| Compound | Symmetry | Case | Theory | Remark | Result |
|---|---|---|---|---|---|
| the gas-phase reaction TiI4 → TiI3 + I | - | - | ωB97M(2)//PBE0-D3(BJ) | - | bond dissociation enthalpy at 298 K 263.1 kJ/mol |
| a free-standing (101) film of 8 cation layers cut from non-polar orthorhombic (Pbcn) ZrO2 | - | indexed on a 5.0 × 5.6 × 5.2 Å cell, with 2 H2O taken up on each face per 41 Å² cell | LDA on r²SCAN+rVV10 geometries | the same calculation in r2SCAN+rVV10 missed its lab check; the Pbcn crystal isn't quite a minimum; it may have no barrier to the lower form; rough, as the bare film leaves this phase; only metastable | energy change from the bare film (per H2O taken up, negative if favorable) -1.357 eV |
| one S atom on free-standing monovacancy (V_C) graphene | - | - | transition-state theory on RPBE-D3(0) on r²SCAN+rVV10 geometries | not checked against measurements; only between two bound sites, not for getting free; rough, by a factor of ten or more; no tunnelling | log10 of the rate of crossing the barrier through the sheet in s⁻¹ (from where it lands, 25 °C) -34.3; log10 of the rate of crossing the barrier through the sheet in s⁻¹ (from where it lands, 400 °C) -8.1 |
| a-Si₃N₄ with an areal density of 4.3 per nm² for NH₂ and 4.3 per nm² for NH | - | reaction [C6H4S]H* + RuO4 → [C6H4S]ORuO2(OH)* at a full inhibitor layer of benzenethiol (bound by PhSH + NH2* → C6H5S* + NH3; 3.4 per nm²), less one molecule per cell,, 1.16 nm² supercell, gas pressure 10 Pa | transition-state theory on optB88-vdW//r²SCAN+rVV10 | not checked against measurements; from a constrained structure, not a true saddle; its edge-sharing tetrahedra may be unusually reactive; one patch of a glass that a learned potential made; the slab has a lower form; the true top may be higher; with estimated vibrations | log10 of the net rate per site in s⁻¹, ignoring competing reactions (150 °C) -3.6; log10 of the net rate per site in s⁻¹, ignoring competing reactions (250 °C) -2.9; log10 of the net rate per site in s⁻¹, ignoring competing reactions (350 °C) -3.1 |
| dissociation of adsorbed SiClF₂ into adsorbed SiF₂ and Cl on the Co/Si-terminated CoSi₂(110) surface | - | - | harmonic transition-state theory on RPBE//rev-vdW-DF2 | the saddle has no imaginary mode on a rigid slab | log10 of the forward rate constant in s⁻¹ (200 °C) 10.3; log10 of the forward rate constant in s⁻¹ (300 °C) 10.7; log10 of the forward rate constant in s⁻¹ (400 °C) 11.0; log10 of the backward rate constant in s⁻¹ (300 °C, per site at unit coverages) 11.9 |
| 2×1-reconstructed clean Ge(001) | - | reaction Si2H6(g) → Si2H5* + H* (dissociative adsorption; Si2H5 goes to the Ge atom and H to the Si atom) at the two atoms of one dimer (bare Ge and bare Si), 2.56 nm² supercell | HSE06-D3(BJ)//r²SCAN+rVV10 | r2SCAN+rVV10 missed its lab check on barriers | activation barrier (from the adsorbed state) 0.39 eV; transition-state energy (relative to the separated reactants) -0.38 eV; reverse barrier 1.90 eV; overall barrier (largest rise from any state to a later one) 0.39 eV |
| amorphous SiO₂ surface with an OH density of 4.1 nm⁻² | - | reaction O-[C4H12NSi]* + HfCl4 → O-HfCl3* + [C4H12NSi]Cl at a full inhibitor layer of bis(dimethylamino)dimethylsilane (bound by SiMe2(NMe2)2 + H* → SiC4H12N* + C2H7N; 2.1 per nm²), less one molecule per cell,, 1.45 nm² supercell, gas pressure 10 Pa | transition-state theory on rev-vdW-DF2//r²SCAN+rVV10 | not checked against measurements; one patch of a glass that a learned potential made; the reference layer relaxed to a lower form; the slab has a lower form; with estimated vibrations | log10 of the net rate per site in s⁻¹, ignoring competing reactions (150 °C) -10.7; log10 of the net rate per site in s⁻¹, ignoring competing reactions (250 °C) -8.9; log10 of the net rate per site in s⁻¹, ignoring competing reactions (350 °C) -7.6 |
| a single Ir adatom on two layers of pseudomorphic Ru on Ir(111) | - | - | transition-state theory on RPBE with r²SCAN+rVV10's prefactor | not checked against measurements; the added element's arrangement is assumed | rate per path of hopping in the easiest direction (25 °C) 470 s⁻¹; rate per path of hopping in the easiest direction (100 °C) 43000 s⁻¹; rate per path of hopping in the easiest direction (250 °C) 7.3e+06 s⁻¹; rate per path of hopping in the easiest direction (400 °C) 1.3e+08 s⁻¹ |
| amorphous HfO₂ surface with an OH density of 6.7 nm⁻² | - | reaction Hf(NEtMe)4 → HfC12H32N4(H)* (in which the surface's O-H bond parts, with what it took from the surface in brackets; Hf(NEtMe)4 = tetrakis(ethylmethylamido)hafnium) at a full inhibitor layer of aniline (bound by aniline + OH* → C6H6N* + H2O; 4.2 per nm²), surface cell area 1.19 nm² | HSE06-D3(BJ)//r²SCAN+rVV10 | not checked against measurements; a surface atom is drawn up, over an unknown barrier; an unconfirmed saddle; one patch of a glass that a learned potential made | transition-state energy (relative to the separated reactants) 1.33 eV; shift of the transition-state energy by the inhibitor (inhibited less uninhibited surface, each at its best site) 3.08 eV |
| tantalum metal (Ta) | Im-3m, no. 229 | (6 5 -1)-oriented surface, non-reconstructed, misoriented from the (110) plane | RPBE on rescaled PBEsol geometries | not checked against measurements | surface energy 2.36 J/m2 |
| layered hexagonal phase of ZnO with a calcium cation fraction of 4.17%, constrained to stay flat | - | fully relaxed Zn₄₆Ca₂O₄₈ supercell, one special quasi-random structure | LDA | not checked against measurements | energy relative to the wurtzite phase 114.9 meV per formula unit |
| wurtzite GaN co-doped with Be (16.7% of cation sites) and Ti (16.7% of cation sites) | - | fully relaxed, single Ga₃₂Be₈Ti₈N₄₈ SQS, single domain | PBEsol | the same calculation in r2SCAN+rVV10 missed its lab check | piezoelectric constant d33 5.8 pm/V; piezoelectric constant d31 -2.2 pm/V; piezoelectric constant d15 -1.8 pm/V; piezoelectric constant d33,f of a clamped film (along c) 4.20 pm/V |
| free-standing 1T-SnSe₂ monolayer with Mg at the Sn site | - | - | rev-vdW-DF2 | such values missed their lab check | transition level above valence band (+2/0) -0.19 eV; transition level below conduction band (+2/0) 0.91 eV; transition level relative to the vacuum level (+2/0) -6.37 eV; transition level above valence band (0/-2) 0.98 eV; transition level below conduction band (0/-2) -0.27 eV; transition level relative to the vacuum level (0/-2) -5.19 eV |
| Mo(NMe2)4 adsorbed on Co(0001), with a full layer of H in fcc hollows | - | molecular adsorption, coverage 1.19 nm⁻² | r²SCAN+rVV10 | - | net Bader charge on the adsorbate 0.38 e; work function change on adsorption -2.30 eV; magnitude of the adsorbate's Hirshfeld spin moment 0.45 μB |
| gaseous FeCp2 | - | name: bis(cyclopentadienyl)iron | binary-encounter-Bethe (BEB) theory on Hartree-Fock orbitals with an ωB97M-V threshold | not checked against measurements; its ionization threshold is unsure; Hartree-Fock's electronic state may differ from DFT's; may be too high, from the shift of the highest orbital | total electron-impact ionization cross section at 50 eV 28.3 Å²; total electron-impact ionization cross section at 70 eV 29.2 Å²; total electron-impact ionization cross section at 100 eV 28.1 Å²; total electron-impact ionization cross section at 200 eV 22.2 Å²; total electron-impact ionization cross section at 500 eV 13.1 Å²; total electron-impact ionization cross section at 1000 eV 8.00 Å² |
| O atom loss from gaseous IrO(OH)₂ to form Ir(OH)₂ | - | - | CCSD(T)//ωB97X-D3(BJ) | not checked against measurements; includes a large, rough spin-orbit shift; a ground state's spin is unsure | bond dissociation energy at 0 K 4.80 eV |
| Sc | P63/mmc | slip by 1/3[-12-10] on (10-11) | LDA on r²SCAN geometries | not checked against measurements | unstable stacking fault energy (also relaxed sideways) 530 mJ/m² |
| C interstitial solute at the Sigma 5 (310) symmetric tilt grain boundary with tilt axis [001] in CsCl-type RuAl | - | A = 0.84 nm² per solute | RPBE | not checked against measurements | segregation energy from an interstitial site in bulk RuAl (negative if bound) (most stable site) -0.80 eV |
| gas-phase ion-pair formation e⁻ + V(NMe2) → V⁺ + NMe2⁻ + e⁻ | - | - | CCSD(T)//ωB97X-D3(BJ) | not checked against measurements | thermochemical threshold energy at 0 K 9.33 eV |
| IGZO (InGaZnO₄) | P2/m, no. 10 | Vac_O-Zn_Ga associate, Ga and Zn ordered in rows, charge +1, on the O site with 2 Ga at 1.88 to 2.15 Å and 2 Zn at 1.97 Å, atom: Zn with 4 O at 1.92 to 2.13 Å, 2.2 Å from the defect | HSE06 ΔSCF on r²SCAN geometries | such values missed their lab check, which had only other elements | core-level Zn 2p binding-energy shift (relative to the perfect crystal) 1.22 eV |
| aqueous cleavage of the B-O bond of B(OH)2-OH by H2O2 (keeping its O-O bond) | - | 3 extra explicit H2O, [etchant] = 1 M, associative pathway | LC-ωPBE-D3(BJ)/SMD//B3LYP-D4 | this method missed its lab check | Gibbs energy barrier at 25 °C (largest rise from the reactants or any minimum reached first) 61.2 kJ/mol; log10 of the Eyring rate per bond in s⁻¹ (25 °C, 1 mol/L of etchant) 2.1 |
| Hf₀.₇₅Zr₀.₂₅O₂ in the polar orthorhombic Pca2_1 phase | - | unstressed, one Hf₂₄Zr₈O₆₄ SQS, +P to −P along the lowest unconstrained path located, 32 f.u. switched | LDA | not checked against measurements | switching barrier 57.7 meV per formula unit |
| wurtzite aluminum nitride | P6₃mc, no. 186 | Ge_N, N↑ − N↓ equivalent to 1 μB at q = 0 and 0 μB at q = -1 | r2SCAN | this method missed its lab check | transition level above valence band (0/-1) 2.44 eV; transition level below conduction band (0/-1) 2.46 eV |
| 4H-silicon carbide | - | N_C-F_C associate, 4H polytype, charge 0, on the C site with 4 Si at 1.89 Å and the C site with 4 Si at 1.88 to 1.90 Å, atom: N with 3 Si at 1.74 to 1.80 Å and 1 F at 2.25 Å, part of the defect | r²SCAN ΔSCF | such values missed their lab check | core-level N 1s binding-energy shift (relative to N on C's site at charge +1) -2.25 eV; initial-state part of the N 1s shift (relative to N on C's site at charge +1) -2.54 eV; final-state (screening) part of the N 1s shift (relative to N on C's site at charge +1) 0.29 eV |